Formula, Case, Theory, TS distance between the O and Ga atoms that become bonded [angstrom], TS distance between the H and As atoms that become bonded [angstrom], TS bond length of the O–H bond that is cleaved [angstrom], Lower bound on the magnitude of the imaginary frequency at the transition state [cm-1]
adsorbate-free GaAs(111)A in its (2×2) phase, "reaction H2O(g) → OH* + H* (dissociative adsorption; OH goes to the Ga atom and H to the As atom) at two bonded surface atoms (bare Ga and bare As), 1.66 nm² supercell", r2SCAN+rVV10, 1.93, 1.63, 1.56, 909